When Si4Y3Zn4 (space group No. 71) is calculated with r2SCAN, the bulk modulus is 95 GPa.
When kesterite CZGS (temperature: 600, bands: hse06, carriers: electrons, doping: 19) is calculated with perturbation theory (r2SCAN), the electronic permittivity, as AMSET was given it is 8.2.